DFT results

formula, space group, case, functional, result
MgIrP, Pnma, -, DFT (r2SCAN), unit cell dimension a 6.391 angstrom; b 3.879 angstrom; lattice parameter c 7.166 angstrom
Sc6MnAs2, P-62m, "(10-10) surface, 18.7 Å film", hybrid DFT (HSE06), theoretical band gap 0.0 eV
Co8Pt, I4/mmm, "neutral Co vacancy (next to 10 Co and 2 Pt), 27-atom cell, Co-rich", MACE-MPA-0 (machine-learned potential), ΔEf 1.6 eV
NbCu2, P6/mmm, "(11-20) slab, 8.5-Å-thick slab", mBEEF, work function 4.7 eV